r²SCAN+rVV10 gives K2SmP2S7 (C2) a modulus of elasticity in shear of 7.1 GPa, an E-modulus of 18.9 GPa, a Poisson's ratio of 0.33, a crystallographic density Dx of 2.73 g/cm^3, a bulk modulus under hydrostatic loading of 15.2 GPa and an elastic anisotropy index Aᵁ of 15. r2SCAN predicts that orthorhombic Y4Au3Zn (Pmm2) has a bandwidth of hyperbolic dispersion of 0.00 eV and an interband ε2 averaged over 800–2500 nm of 42. r²SCAN+rVV10 gives monoclinic Cs2BaPaSe4 (P2/m) a formation energy from the elements of -1.8 eV atom⁻¹. HSE06 predicts that tetragonal Ag2AlBO4 (I-4) has a calculated minimum direct band gap of 2.87 eV and a calculated fundamental gap including spin–orbit effects of 2.44 eV.